Computed values

Ca3FeCu2O6 (space group C2/m) by DFT (r2SCAN) -> formation energy -2.1 eV per atom